- PbSn5O12 in Cmmm, wavelength: 355, thickness: 2000, diameter: 50, bias: 3, gap: HSE06, bands: semilocal, shift: 0.6: a photodiode's simulation (drift-diffusion from r2SCAN+rVV10 and HSE06, with an input set by hand) (remark: with an input set by hand) photodiode 3 dB bandwidth 1.05 GHz, quantum efficiency η at λ = 355 nm 10 %, η × f_3dB 0.11 GHz, photodiode saturation current density 196.8 A/cm²
- zirconium beryllium boride Zr3BeB5 in P-62m: r²SCAN formation energy from the elements -0.94 eV atom⁻¹
- Li2HgGeTe4 in I-42m, temperature: 300: r²SCAN maximum directional lattice thermal conductivity at 300 K from the Boltzmann transport equation with r2SCAN 1.64 W/(m K), lattice contribution to the thermal conductivity at 300 K (directional average, single isotope per element, r2SCAN + BTE) 1.47 W/(m K), fractional four-phonon contribution to the inverse lifetime of heat-carrying phonons at 300 K from Boltzmann transport theory at the r2SCAN level 23.4 %, mean free path above which phonons carry half of the heat at 300 K (Boltzmann transport, r²SCAN) 48.0 nm, aa component of the lattice thermal conductivity tensor at 300 K (BTE with r2SCAN force constants) 1.64 W/(m K), component of the lattice thermal conductivity tensor along b at 300 K (DFT-r2SCAN, BTE) 1.64 W/(m K)
- Ir2InP in Pmmn: r²SCAN magnetic moment per atom 0.00 μ_B/atom